Simulation summary

[DFT-PBE] Co3Cd4 (C2/m): ΔE_f = 0.29 eV/atom
[DFT-PBEsol] LiAgGeS3 (P21) (remark: doubtful: it includes the strain energy of another functional's geometry): ΔE_f = -0.57 eV/atom
[DFT-r2SCAN] In6O (R-3m): ΔE_f = -0.25 eV/atom
[MACE-MPA-0 (machine-learned potential)] AuAgPb3 (C2): ΔE_f = 0.01 eV/atom
[DFT-r2SCAN] AuBiSe2 (P3m1) (remark: doubtful: it includes the strain energy of another functional's geometry): ΔE_f = -0.01 eV/atom
[r²SCAN+rVV10] YSc3InN5 (Cmmm) (remark: doubtful: it includes the strain energy of another functional's geometry): ΔE_f = -1.73 eV/atom
[SevenNet-l3i5 (machine-learned potential)] IrCoAl2 (P4/mmm): ΔE_f = -0.82 eV/atom
[PBE+D4] B4N3As (Pmm2) (remark: doubtful: it includes the strain energy of another functional's geometry): ΔE_f = -0.23 eV/atom
[PET-OMAD-S (machine-learned potential)] SiGeC4P8 (P-43m): ΔE_f = 1.44 eV/atom
[SevenNet-0 (machine-learned potential)] WHfTe4, sheet: ΔE_f = -0.45 eV/atom
[DFT-PBE] Ti4Al2CP (P-3m1) (remark: doubtful: it includes the strain energy of another functional's geometry): ΔE_f = -0.68 eV/atom
[DFT-PBE] PdCo2Ni (Pmm2): ΔE_f = 0.06 eV/atom